We ran PBE0@PBE on SrMg₂Bi₂ (No. 164) and found that its calculated direct gap E_g,dir is 1.741 eV.
When wurtzite ZnS ((0001) plane strained biaxially by +1%) is calculated with r2SCAN+D3(BJ), the calculated direct gap E_g,dir is 2.871 eV. As measured, unstrained ZnS (2H, P63mc) has a band gap of 3.91 eV (2 K, gap at Gamma).